Relaxed structures from a DFT study of Ge on Nb's site at the 1/2⟨111⟩ edge dislocation in Nb (Im-3m)

They can include metastable forms and reference structures, such as a clean host or a free molecule. Learned potentials proposed many of the starting structures, and made any amorphous part.

The defect in the dipole's cell (GeNb413), relaxed in PBEsol with the first 233 atoms held:
414
Lattice="32.6508 0 0 0.5205 27.8185 -2.6723 0 0 8.0168" pbc="T T T"
Nb 3.41 17.716 -1.375
Nb 6.192 17.789 -1.361
Nb 11.954 26.943 -1.353
Nb 9.033 27.004 -1.351
Nb 8.995 17.804 -1.336
Nb 3.279 22.367 -1.34
Nb 6.155 22.422 -1.344
Nb 9.017 22.437 -1.348
Nb 32.827 26.71 -1.335
Nb 3.171 26.859 -1.346
Nb 6.121 26.969 -1.348
Nb 3.302 5.685 -0.053
Nb 6.39 5.885 -0.086
Nb 30.233 0.993 -0.014
Nb 0.581 1.146 -0.026
Nb 15.481 1.141 0.003
Nb 3.584 1.307 -0.032
Nb 12.477 1.31 0.004
Nb 6.557 1.438 -0.029
Nb 9.505 1.443 -0.002
Nb 21.5 5.403 -0.008
Nb 24.36 5.384 -0.013
Nb 27.224 5.407 -0.016
Nb 18.624 5.462 0.002
Nb 30.104 5.469 -0.021
Nb 0.351 5.561 -0.037
Nb 15.724 5.557 0.021
Nb 12.765 5.692 0.037
Nb 29.946 10.129 0.016
Nb 32.67 10.267 0.012
Nb 2.693 10.448 0
Nb 13.425 10.468 -0.014
Nb 5.356 10.669 -0.003
Nb 10.761 10.688 -0.009
Nb 8.059 10.792 -0.005
Nb 2.559 15.285 -0.034
Nb 5.293 15.411 -0.029
Nb 10.831 15.423 0.014
Nb 8.061 15.461 -0.008
Nb 2.405 20.04 -0.023
Nb 5.227 20.105 -0.019
Nb 8.063 20.132 -0.009
Nb 10.899 20.116 -0.001
Nb 2.25 24.59 0.007
Nb 5.172 24.683 -0.001
Nb 8.065 24.728 -0.011
Nb 10.952 24.707 -0.021
Nb 9.659 5.895 0.06
Nb 4.67 8.166 1.25
Nb 7.227 8.385 1.241
Nb 20.5 3.145 1.339
Nb 23.394 3.094 1.328
Nb 26.281 3.11 1.319
Nb 17.57 3.249 1.349
Nb 29.187 3.184 1.31
Nb 32.135 3.3 1.299
Nb 2.482 3.455 1.286
Nb 5.515 3.633 1.29
Nb 8.533 3.694 1.328
Nb 20.587 7.726 1.312
Nb 23.418 7.691 1.316
Nb 26.255 7.699 1.328
Nb 29.085 7.746 1.334
Nb 17.778 7.8 1.318
Nb 31.895 7.833 1.331
Nb 15.009 7.916 1.344
Nb 2.006 7.959 1.305
Nb 1.711 12.812 1.332
Nb 4.395 12.996 1.317
Nb 12.624 12.958 1.338
Nb 7.131 13.103 1.322
Nb 9.905 13.091 1.343
Nb 1.579 17.634 1.296
Nb 4.333 17.747 1.3
Nb 7.125 17.8 1.319
Nb 9.928 17.796 1.343
Nb 1.353 22.313 1.34
Nb 4.239 22.39 1.33
Nb 7.11 22.431 1.327
Nb 9.97 22.432 1.323
Nb 1.178 26.762 1.334
Nb 4.16 26.903 1.324
Nb 12.938 26.906 1.319
Nb 7.095 26.991 1.324
Nb 10.002 26.994 1.32
Nb 14.587 3.4 1.363
Nb 11.556 3.588 1.361
Nb 12.324 8.103 1.392
Nb 9.76 8.363 1.449
Nb 1.583 1.199 2.643
Nb 4.579 1.356 2.639
Nb 7.54 1.46 2.65
Nb 31.067 5.497 2.647
Nb 1.327 5.598 2.631
Nb 4.307 5.744 2.611
Nb 7.445 5.911 2.619
Nb 0.761 15.171 2.644
Nb 3.465 15.334 2.638
Nb 6.213 15.436 2.649
Nb 3.344 20.066 2.65
Nb 11.918 24.685 2.648
Nb 31.23 1.042 2.654
Nb 13.477 1.254 2.675
Nb 10.491 1.409 2.674
Nb 19.585 5.438 2.669
Nb 22.454 5.392 2.662
Nb 25.314 5.388 2.658
Nb 28.182 5.424 2.655
Nb 16.697 5.521 2.687
Nb 13.761 5.641 2.702
Nb 10.708 5.841 2.738
Nb 30.86 10.171 2.688
Nb 0.913 10.322 2.68
Nb 14.311 10.4 2.653
Nb 3.578 10.52 2.668
Nb 11.655 10.622 2.663
Nb 6.257 10.727 2.669
Nb 8.96 10.781 2.669
Nb 11.748 15.392 2.689
Nb 8.987 15.458 2.673
Nb 6.172 20.118 2.656
Nb 9.008 20.131 2.667
Nb 32.925 24.504 2.688
Nb 3.228 24.626 2.676
Nb 6.139 24.705 2.668
Nb 9.026 24.729 2.659
Nb 5.519 8.267 3.889
Nb 21.468 3.121 4.008
Nb 24.356 3.092 3.997
Nb 27.246 3.13 3.988
Nb 18.552 3.208 4.018
Nb 30.165 3.218 3.98
Nb 0.478 3.348 3.967
Nb 15.587 3.345 4.031
Nb 3.492 3.516 3.958
Nb 12.568 3.525 4.036
Nb 6.523 3.672 3.973
Nb 9.539 3.677 4.014
Nb 21.529 7.71 3.985
Nb 24.364 7.689 3.992
Nb 27.2 7.711 4.003
Nb 18.711 7.77 3.987
Nb 30.025 7.771 4.008
Nb 0.172 7.871 3.996
Nb 15.926 7.873 4.006
Nb 2.905 8.016 3.965
Nb 13.208 8.029 4.043
Nb 8.07 8.384 3.988
Nb 32.579 12.689 4.011
Nb 2.602 12.876 4
Nb 5.299 13.046 3.986
Nb 8.057 13.111 4.001
Nb 10.819 13.059 4.019
Nb 2.492 17.678 3.969
Nb 5.261 17.772 3.977
Nb 8.06 17.805 4
Nb 10.86 17.782 4.021
Nb 2.317 22.342 4.008
Nb 5.198 22.408 4.001
Nb 8.063 22.436 3.999
Nb 10.923 22.423 3.994
Nb 31.825 26.657 4.012
Nb 2.176 26.812 4.002
Nb 5.144 26.94 3.997
Nb 13.928 26.86 3.991
Nb 8.065 27.003 3.995
Nb 10.976 26.972 3.992
Nb 10.613 8.295 4.126
Nb 29.24 0.946 5.333
Nb 32.231 1.093 5.322
Nb 14.479 1.197 5.348
Nb 2.585 1.254 5.315
Nb 5.571 1.402 5.312
Nb 11.483 1.362 5.349
Nb 8.523 1.462 5.334
Nb 20.543 5.418 5.339
Nb 23.407 5.386 5.333
Nb 26.268 5.395 5.329
Nb 29.142 5.445 5.326
Nb 32.032 5.528 5.313
Nb 2.31 5.639 5.299
Nb 5.342 5.82 5.266
Nb 15.199 10.337 5.321
Nb 1.804 10.383 5.349
Nb 12.541 10.544 5.335
Nb 4.464 10.599 5.34
Nb 9.86 10.743 5.339
Nb 7.158 10.771 5.339
Nb 1.658 15.23 5.313
Nb 4.376 15.377 5.312
Nb 7.136 15.454 5.328
Nb 1.47 20.009 5.324
Nb 4.285 20.088 5.324
Nb 7.117 20.128 5.332
Nb 9.954 20.126 5.343
Nb 4.203 24.656 5.346
Nb 7.102 24.72 5.337
Nb 9.988 24.722 5.328
Nb 17.661 5.49 5.352
Nb 14.746 5.596 5.37
Nb 11.752 5.76 5.393
Nb 8.58 5.912 5.356
Nb 31.768 10.217 5.36
Nb 9.91 15.445 5.353
Nb 1.266 24.55 5.356
Nb 31.147 3.257 6.648
Nb 1.477 3.4 6.634
Nb 4.504 3.579 6.631
Nb 3.794 8.084 6.621
Nb 6.368 8.347 6.551
Nb 22.432 3.104 6.676
Nb 25.318 3.097 6.667
Nb 19.529 3.174 6.687
Nb 28.215 3.155 6.657
Nb 16.581 3.294 6.699
Nb 13.58 3.459 6.709
Nb 10.547 3.64 6.699
Nb 7.53 3.692 6.659
Nb 19.647 7.746 6.658
Nb 22.473 7.699 6.658
Nb 25.31 7.691 6.669
Nb 28.143 7.726 6.677
Nb 16.848 7.834 6.669
Nb 30.961 7.8 6.679
Nb 1.093 7.912 6.66
Nb 14.101 7.968 6.701
Nb 8.903 8.386 6.742
Nb 0.82 12.751 6.68
Nb 3.497 12.938 6.667
Nb 11.725 13.014 6.689
Nb 6.211 13.083 6.66
Nb 8.982 13.107 6.681
Nb 11.458 8.194 6.768
Nb 22.563 17.084 -1.364
Nb 19.894 17.283 -1.359
Nb 30.62 17.424 -1.365
Nb 0.665 17.585 -1.375
Nb 23.938 21.881 -1.362
Nb 20.726 22.021 -1.413
Nb 17.683 22.235 -1.383
Nb 11.88 22.415 -1.353
Nb 14.755 22.354 -1.363
Nb 20.94 26.439 -1.355
Nb 17.948 26.633 -1.362
Nb 14.936 26.808 -1.357
Nb 25.243 17.1 -1.335
Nb 27.945 17.235 -1.348
Nb 17.224 17.493 -1.336
Nb 14.534 17.653 -1.32
Nb 11.785 17.761 -1.319
Nb 27.145 22.014 -1.299
Nb 30.138 22.166 -1.322
Nb 33.044 22.276 -1.33
Nb 23.886 26.343 -1.335
Nb 26.84 26.42 -1.318
Nb 29.829 26.56 -1.325
Nb 21.749 19.483 -0.168
Nb 19.195 19.796 -0.068
Nb 21.437 0.85 0.001
Nb 24.341 0.811 -0.002
Nb 27.266 0.875 -0.007
Nb 18.49 0.968 0
Nb 21.579 10.047 -0.038
Nb 24.377 10.021 -0.02
Nb 27.175 10.045 0.003
Nb 18.81 10.136 -0.042
Nb 16.092 10.277 -0.031
Nb 24.395 14.701 -0.034
Nb 21.629 14.789 -0.03
Nb 27.127 14.787 -0.007
Nb 18.92 14.929 -0.022
Nb 29.826 14.937 -0.018
Nb 16.248 15.127 -0.001
Nb 32.509 15.116 -0.026
Nb 13.56 15.3 0.014
Nb 29.521 19.793 0.004
Nb 32.256 19.927 -0.015
Nb 16.485 19.963 -0.023
Nb 13.708 20.067 0
Nb 22.893 24.102 -0.019
Nb 25.92 24.148 0.015
Nb 19.878 24.271 -0.045
Nb 28.948 24.307 0.027
Nb 16.848 24.487 -0.047
Nb 31.943 24.463 0.018
Nb 13.871 24.632 -0.033
Nb 24.272 19.478 0.143
Nb 26.858 19.587 0.092
Nb 20.7 12.447 1.293
Nb 23.457 12.372 1.308
Nb 26.227 12.39 1.329
Nb 28.973 12.48 1.34
Nb 17.978 12.584 1.3
Nb 31.679 12.635 1.34
Nb 15.299 12.765 1.315
Nb 23.462 17.063 1.32
Nb 26.158 17.141 1.328
Nb 20.773 17.228 1.33
Nb 28.838 17.299 1.313
Nb 18.117 17.431 1.329
Nb 31.514 17.481 1.304
Nb 15.432 17.603 1.345
Nb 21.796 21.864 1.259
Nb 18.67 22.186 1.277
Nb 31.106 22.207 1.349
Nb 15.719 22.325 1.296
Nb 12.834 22.399 1.317
Nb 21.93 26.384 1.322
Nb 18.956 26.56 1.312
Nb 30.831 26.613 1.345
Nb 15.94 26.75 1.315
Nb 12.704 17.733 1.356
Nb 25.159 21.951 1.356
Nb 28.179 22.081 1.363
Nb 24.863 26.355 1.35
Nb 27.832 26.468 1.354
Ge 22.579 19.364 2.548
Nb 22.509 10.035 2.639
Nb 19.728 10.1 2.63
Nb 16.991 10.228 2.636
Nb 22.544 14.756 2.639
Nb 19.823 14.892 2.642
Nb 20.03 19.733 2.565
Nb 17.361 19.92 2.644
Nb 20.9 24.179 2.619
Nb 17.846 24.423 2.622
Nb 14.851 24.592 2.636
Nb 22.407 0.823 2.672
Nb 25.311 0.823 2.669
Nb 19.481 0.917 2.674
Nb 28.249 0.909 2.665
Nb 16.492 1.08 2.676
Nb 25.309 10.022 2.66
Nb 28.101 10.072 2.68
Nb 25.302 14.746 2.656
Nb 28.028 14.831 2.662
Nb 30.719 14.997 2.65
Nb 17.141 15.065 2.663
Nb 14.461 15.246 2.683
Nb 27.756 19.667 2.716
Nb 30.406 19.841 2.67
Nb 0.537 19.967 2.653
Nb 14.646 20.037 2.669
Nb 11.837 20.105 2.674
Nb 23.905 24.087 2.677
Nb 26.931 24.2 2.702
Nb 29.95 24.365 2.702
Nb 25.154 19.508 2.796
Nb 22.858 21.849 3.912
Nb 19.657 22.113 3.93
Nb 21.614 12.411 3.963
Nb 24.379 12.373 3.986
Nb 27.146 12.412 4.005
Nb 18.88 12.531 3.966
Nb 29.88 12.527 4.014
Nb 16.191 12.703 3.982
Nb 13.518 12.894 4.002
Nb 24.382 17.067 3.99
Nb 21.665 17.157 3.993
Nb 27.055 17.179 3.993
Nb 18.987 17.369 3.993
Nb 29.727 17.359 3.984
Nb 16.328 17.549 4.016
Nb 32.414 17.535 3.97
Nb 13.623 17.696 4.028
Nb 29.145 22.128 4.038
Nb 32.078 22.238 4.019
Nb 16.689 22.284 3.967
Nb 13.795 22.381 3.986
Nb 22.901 26.358 4
Nb 25.846 26.382 4.026
Nb 19.951 26.499 3.986
Nb 28.825 26.509 4.022
Nb 16.945 26.692 3.984
Nb 26.1 21.952 4.071
Nb 20.949 19.621 5.147
Nb 23.373 0.811 5.343
Nb 26.286 0.847 5.339
Nb 20.461 0.875 5.346
Nb 17.494 1.019 5.346
Nb 23.441 10.021 5.317
Nb 26.242 10.03 5.34
Nb 20.649 10.072 5.303
Nb 17.895 10.177 5.304
Nb 23.458 14.742 5.317
Nb 20.711 14.798 5.321
Nb 26.222 14.751 5.337
Nb 28.929 14.882 5.331
Nb 18.03 15 5.33
Nb 31.615 15.055 5.32
Nb 15.354 15.186 5.35
Nb 23.509 19.441 5.272
Nb 18.309 19.861 5.296
Nb 31.34 19.885 5.333
Nb 15.564 20.007 5.343
Nb 12.775 20.088 5.348
Nb 21.894 24.15 5.309
Nb 24.897 24.114 5.346
Nb 18.866 24.349 5.296
Nb 15.849 24.541 5.303
Nb 12.891 24.663 5.317
Nb 29.025 10.097 5.356
Nb 12.655 15.35 5.361
Nb 28.632 19.729 5.375
Nb 27.935 24.248 5.375
Nb 30.95 24.41 5.369
Nb 26.041 19.502 5.46
Nb 22.534 12.385 6.643
Nb 19.787 12.479 6.637
Nb 17.081 12.641 6.649
Nb 25.305 12.37 6.665
Nb 28.061 12.443 6.681
Nb 30.782 12.578 6.686
Nb 14.408 12.828 6.667

The defect in the dipole's cell (GeNb413), relaxed in PBEsol with the first 234 atoms held:
414
Lattice="32.6508 0 0 0.5205 27.8185 -2.6723 0 0 8.0168" pbc="T T T"
Nb 3.41 17.716 -1.375
Nb 6.192 17.789 -1.361
Nb 11.879 22.409 -1.353
Nb 14.924 26.809 -1.356
Nb 11.954 26.943 -1.353
Nb 9.033 27.004 -1.351
Nb 8.995 17.804 -1.336
Nb 11.789 17.762 -1.32
Nb 3.279 22.367 -1.34
Nb 6.155 22.422 -1.344
Nb 9.017 22.437 -1.348
Nb 32.827 26.71 -1.335
Nb 3.171 26.859 -1.346
Nb 6.121 26.969 -1.348
Nb 3.302 5.685 -0.053
Nb 6.39 5.885 -0.086
Nb 30.233 0.993 -0.014
Nb 0.581 1.146 -0.026
Nb 15.481 1.141 0.003
Nb 3.584 1.307 -0.032
Nb 12.477 1.31 0.004
Nb 6.557 1.438 -0.029
Nb 9.505 1.443 -0.002
Nb 21.5 5.403 -0.008
Nb 24.36 5.384 -0.013
Nb 27.224 5.407 -0.016
Nb 18.624 5.462 0.002
Nb 30.104 5.469 -0.021
Nb 0.351 5.561 -0.037
Nb 15.724 5.557 0.021
Nb 12.765 5.692 0.037
Nb 16.091 10.279 -0.03
Nb 32.67 10.267 0.012
Nb 2.693 10.448 0
Nb 13.425 10.468 -0.014
Nb 5.356 10.669 -0.003
Nb 10.761 10.688 -0.009
Nb 8.059 10.792 -0.005
Nb 2.559 15.285 -0.034
Nb 5.293 15.411 -0.029
Nb 10.831 15.423 0.014
Nb 8.061 15.461 -0.008
Nb 2.405 20.04 -0.023
Nb 5.227 20.105 -0.019
Nb 8.063 20.132 -0.009
Nb 10.899 20.116 -0.001
Nb 2.25 24.59 0.007
Nb 5.172 24.683 -0.001
Nb 8.065 24.728 -0.011
Nb 10.952 24.707 -0.021
Nb 9.659 5.895 0.06
Nb 4.67 8.166 1.25
Nb 7.227 8.385 1.241
Nb 20.5 3.145 1.339
Nb 23.394 3.094 1.328
Nb 26.281 3.11 1.319
Nb 17.57 3.249 1.349
Nb 29.187 3.184 1.31
Nb 32.135 3.3 1.299
Nb 2.482 3.455 1.286
Nb 5.515 3.633 1.29
Nb 8.533 3.694 1.328
Nb 20.587 7.726 1.312
Nb 23.418 7.691 1.316
Nb 26.255 7.699 1.328
Nb 29.085 7.746 1.334
Nb 17.778 7.8 1.318
Nb 31.895 7.833 1.331
Nb 15.009 7.916 1.344
Nb 2.006 7.959 1.305
Nb 1.711 12.812 1.332
Nb 4.395 12.996 1.317
Nb 12.624 12.958 1.338
Nb 7.131 13.103 1.322
Nb 9.905 13.091 1.343
Nb 4.333 17.747 1.3
Nb 7.125 17.8 1.319
Nb 9.928 17.796 1.343
Nb 4.239 22.39 1.33
Nb 7.11 22.431 1.327
Nb 9.97 22.432 1.323
Nb 1.178 26.762 1.334
Nb 4.16 26.903 1.324
Nb 12.938 26.906 1.319
Nb 7.095 26.991 1.324
Nb 10.002 26.994 1.32
Nb 14.587 3.4 1.363
Nb 11.556 3.588 1.361
Nb 12.324 8.103 1.392
Nb 9.76 8.363 1.449
Nb 1.583 1.199 2.643
Nb 4.579 1.356 2.639
Nb 7.54 1.46 2.65
Nb 31.067 5.497 2.647
Nb 1.327 5.598 2.631
Nb 4.307 5.744 2.611
Nb 7.445 5.911 2.619
Nb 3.465 15.334 2.638
Nb 6.213 15.436 2.649
Nb 3.344 20.066 2.65
Nb 11.918 24.685 2.648
Nb 31.23 1.042 2.654
Nb 16.484 1.085 2.673
Nb 13.477 1.254 2.675
Nb 10.491 1.409 2.674
Nb 19.585 5.438 2.669
Nb 22.454 5.392 2.662
Nb 25.314 5.388 2.658
Nb 28.182 5.424 2.655
Nb 16.697 5.521 2.687
Nb 13.761 5.641 2.702
Nb 10.708 5.841 2.738
Nb 30.86 10.171 2.688
Nb 0.913 10.322 2.68
Nb 14.311 10.4 2.653
Nb 3.578 10.52 2.668
Nb 11.655 10.622 2.663
Nb 6.257 10.727 2.669
Nb 8.96 10.781 2.669
Nb 11.748 15.392 2.689
Nb 8.987 15.458 2.673
Nb 6.172 20.118 2.656
Nb 9.008 20.131 2.667
Nb 11.842 20.102 2.672
Nb 3.228 24.626 2.676
Nb 6.139 24.705 2.668
Nb 9.026 24.729 2.659
Nb 5.519 8.267 3.889
Nb 21.468 3.121 4.008
Nb 24.356 3.092 3.997
Nb 27.246 3.13 3.988
Nb 18.552 3.208 4.018
Nb 30.165 3.218 3.98
Nb 0.478 3.348 3.967
Nb 15.587 3.345 4.031
Nb 3.492 3.516 3.958
Nb 12.568 3.525 4.036
Nb 6.523 3.672 3.973
Nb 9.539 3.677 4.014
Nb 21.529 7.71 3.985
Nb 24.364 7.689 3.992
Nb 27.2 7.711 4.003
Nb 18.711 7.77 3.987
Nb 30.025 7.771 4.008
Nb 0.172 7.871 3.996
Nb 15.926 7.873 4.006
Nb 2.905 8.016 3.965
Nb 13.208 8.029 4.043
Nb 8.07 8.384 3.988
Nb 2.602 12.876 4
Nb 13.518 12.897 4.004
Nb 5.299 13.046 3.986
Nb 8.057 13.111 4.001
Nb 10.819 13.059 4.019
Nb 2.492 17.678 3.969
Nb 5.261 17.772 3.977
Nb 8.06 17.805 4
Nb 10.86 17.782 4.021
Nb 2.317 22.342 4.008
Nb 5.198 22.408 4.001
Nb 8.063 22.436 3.999
Nb 10.923 22.423 3.994
Nb 2.176 26.812 4.002
Nb 5.144 26.94 3.997
Nb 13.928 26.86 3.991
Nb 8.065 27.003 3.995
Nb 10.976 26.972 3.992
Nb 10.613 8.295 4.126
Nb 29.24 0.946 5.333
Nb 32.231 1.093 5.322
Nb 14.479 1.197 5.348
Nb 2.585 1.254 5.315
Nb 5.571 1.402 5.312
Nb 11.483 1.362 5.349
Nb 8.523 1.462 5.334
Nb 20.543 5.418 5.339
Nb 23.407 5.386 5.333
Nb 26.268 5.395 5.329
Nb 29.142 5.445 5.326
Nb 32.032 5.528 5.313
Nb 2.31 5.639 5.299
Nb 5.342 5.82 5.266
Nb 15.199 10.337 5.321
Nb 1.804 10.383 5.349
Nb 12.541 10.544 5.335
Nb 4.464 10.599 5.34
Nb 9.86 10.743 5.339
Nb 7.158 10.771 5.339
Nb 1.658 15.23 5.313
Nb 4.376 15.377 5.312
Nb 7.136 15.454 5.328
Nb 4.285 20.088 5.324
Nb 7.117 20.128 5.332
Nb 9.954 20.126 5.343
Nb 4.203 24.656 5.346
Nb 7.102 24.72 5.337
Nb 9.988 24.722 5.328
Nb 12.888 24.658 5.317
Nb 17.661 5.49 5.352
Nb 14.746 5.596 5.37
Nb 11.752 5.76 5.393
Nb 8.58 5.912 5.356
Nb 31.768 10.217 5.36
Nb 9.91 15.445 5.353
Nb 12.66 15.353 5.362
Nb 1.266 24.55 5.356
Nb 31.147 3.257 6.648
Nb 1.477 3.4 6.634
Nb 4.504 3.579 6.631
Nb 3.794 8.084 6.621
Nb 6.368 8.347 6.551
Nb 22.432 3.104 6.676
Nb 25.318 3.097 6.667
Nb 19.529 3.174 6.687
Nb 28.215 3.155 6.657
Nb 16.581 3.294 6.699
Nb 13.58 3.459 6.709
Nb 10.547 3.64 6.699
Nb 7.53 3.692 6.659
Nb 19.647 7.746 6.658
Nb 22.473 7.699 6.658
Nb 25.31 7.691 6.669
Nb 28.143 7.726 6.677
Nb 16.848 7.834 6.669
Nb 30.961 7.8 6.679
Nb 1.093 7.912 6.66
Nb 14.101 7.968 6.701
Nb 8.903 8.386 6.742
Nb 0.82 12.751 6.68
Nb 3.497 12.938 6.667
Nb 11.725 13.014 6.689
Nb 6.211 13.083 6.66
Nb 8.982 13.107 6.681
Nb 11.458 8.194 6.768
Nb 25.284 17.087 -1.363
Nb 27.95 17.239 -1.359
Nb 30.623 17.419 -1.367
Nb 0.667 17.585 -1.377
Nb 23.885 21.82 -1.391
Nb 20.635 22.066 -1.408
Nb 17.655 22.245 -1.376
Nb 14.755 22.35 -1.362
Nb 20.943 26.451 -1.36
Nb 17.942 26.639 -1.362
Nb 22.57 17.104 -1.348
Nb 19.886 17.309 -1.35
Nb 17.232 17.496 -1.329
Nb 14.541 17.655 -1.318
Nb 27.128 22.012 -1.292
Nb 30.131 22.172 -1.315
Nb 33.046 22.276 -1.332
Nb 23.885 26.338 -1.341
Nb 26.831 26.408 -1.321
Nb 29.821 26.557 -1.326
Nb 21.828 19.553 -0.204
Nb 19.221 19.809 -0.051
Nb 21.441 0.845 -0.002
Nb 24.345 0.808 -0.007
Nb 27.265 0.871 -0.009
Nb 18.489 0.971 -0.002
Nb 21.574 10.049 -0.037
Nb 24.373 10.017 -0.019
Nb 27.172 10.046 0.003
Nb 18.806 10.136 -0.041
Nb 29.944 10.132 0.013
Nb 24.379 14.73 -0.022
Nb 21.618 14.753 -0.019
Nb 27.132 14.783 -0.008
Nb 18.927 14.944 -0.016
Nb 29.826 14.937 -0.019
Nb 16.253 15.129 0.002
Nb 32.509 15.114 -0.028
Nb 13.564 15.304 0.015
Nb 24.365 19.419 -0.001
Nb 29.531 19.789 0.012
Nb 32.264 19.928 -0.02
Nb 16.492 19.968 -0.004
Nb 13.714 20.062 0.002
Nb 22.89 24.111 -0.026
Nb 25.894 24.127 0.009
Nb 19.86 24.294 -0.044
Nb 28.935 24.301 0.028
Nb 16.834 24.493 -0.043
Nb 31.943 24.461 0.019
Nb 13.864 24.63 -0.03
Nb 26.901 19.576 0.079
Nb 20.695 12.441 1.296
Nb 23.454 12.369 1.309
Nb 26.226 12.383 1.33
Nb 28.972 12.481 1.339
Nb 17.978 12.587 1.302
Nb 31.68 12.634 1.339
Nb 15.3 12.768 1.318
Nb 23.47 17.046 1.314
Nb 26.153 17.131 1.325
Nb 20.794 17.226 1.318
Nb 28.841 17.3 1.314
Nb 18.127 17.439 1.336
Nb 31.516 17.481 1.301
Nb 1.575 17.633 1.295
Nb 21.735 21.959 1.261
Nb 18.656 22.193 1.292
Nb 31.114 22.207 1.345
Nb 1.357 22.31 1.337
Nb 15.716 22.319 1.306
Nb 12.837 22.395 1.318
Nb 24.869 26.342 1.34
Nb 21.929 26.396 1.318
Nb 18.944 26.579 1.309
Nb 30.827 26.609 1.344
Nb 15.932 26.755 1.314
Nb 15.447 17.608 1.351
Nb 12.711 17.732 1.355
Nb 25.005 21.879 1.352
Nb 28.149 22.071 1.358
Nb 27.829 26.458 1.352
Nb 22.638 19.437 2.536
Nb 22.507 10.03 2.641
Nb 19.726 10.101 2.631
Nb 16.99 10.227 2.637
Nb 25.315 14.701 2.644
Nb 22.542 14.755 2.647
Nb 19.819 14.878 2.649
Nb 30.721 14.995 2.65
Nb 0.754 15.175 2.643
Nb 20.099 19.738 2.6
Nb 17.409 19.92 2.646
Nb 20.876 24.217 2.632
Nb 17.836 24.437 2.624
Nb 14.847 24.592 2.637
Nb 22.412 0.825 2.67
Nb 25.313 0.819 2.666
Nb 19.481 0.923 2.669
Nb 28.249 0.908 2.663
Nb 25.309 10.023 2.662
Nb 28.102 10.067 2.681
Nb 28.032 14.83 2.661
Nb 17.146 15.07 2.669
Nb 14.464 15.25 2.684
Nb 27.738 19.664 2.724
Nb 30.432 19.847 2.66
Nb 0.536 19.968 2.651
Nb 14.644 20.035 2.672
Nb 23.887 24.083 2.662
Nb 26.915 24.179 2.691
Nb 29.946 24.358 2.697
Nb 32.934 24.51 2.685
Nb 25.153 19.472 2.839
Nb 21.613 12.415 3.97
Nb 24.379 12.365 3.991
Nb 27.145 12.411 4.009
Nb 18.878 12.535 3.972
Nb 29.879 12.525 4.013
Nb 16.19 12.707 3.985
Nb 32.573 12.694 4.009
Nb 24.371 17.052 3.989
Nb 21.672 17.171 4.007
Nb 27.068 17.187 3.99
Nb 19.018 17.375 4.002
Nb 29.734 17.361 3.977
Nb 32.414 17.534 3.971
Nb 16.341 17.554 4.016
Nb 13.626 17.697 4.028
Nb 22.814 21.825 3.957
Nb 26.16 21.973 4.041
Nb 19.647 22.141 3.952
Nb 29.166 22.128 4.027
Nb 32.08 22.246 4.015
Nb 16.684 22.288 3.966
Nb 13.792 22.373 3.986
Nb 22.915 26.353 3.995
Nb 25.846 26.369 4.022
Nb 19.951 26.509 3.983
Nb 28.824 26.508 4.023
Nb 16.938 26.697 3.985
Nb 31.83 26.663 4.013
Nb 20.928 19.672 5.228
Nb 23.38 0.811 5.34
Nb 26.287 0.84 5.338
Nb 20.465 0.879 5.343
Nb 17.491 1.026 5.345
Nb 23.44 10.024 5.319
Nb 26.241 10.03 5.341
Nb 20.648 10.071 5.304
Nb 17.896 10.183 5.306
Nb 23.461 14.733 5.319
Nb 20.726 14.842 5.315
Nb 26.217 14.764 5.334
Nb 28.929 14.882 5.33
Nb 18.038 15.008 5.333
Nb 31.613 15.056 5.319
Ge 23.479 19.318 5.276
Nb 18.283 19.873 5.313
Nb 31.328 19.888 5.33
Nb 1.471 20.004 5.321
Nb 15.581 20.001 5.339
Nb 12.778 20.085 5.346
Nb 21.892 24.134 5.298
Nb 18.839 24.371 5.296
Nb 15.832 24.548 5.305
Nb 29.024 10.1 5.356
Nb 15.362 15.192 5.352
Nb 28.656 19.734 5.364
Nb 24.894 24.082 5.359
Nb 27.93 24.243 5.373
Nb 30.949 24.416 5.369
Nb 26.046 19.548 5.455
Nb 22.531 12.386 6.643
Nb 19.784 12.486 6.639
Nb 25.301 12.377 6.668
Nb 28.061 12.443 6.682
Nb 17.084 12.645 6.652
Nb 30.782 12.578 6.685
Nb 14.41 12.831 6.668
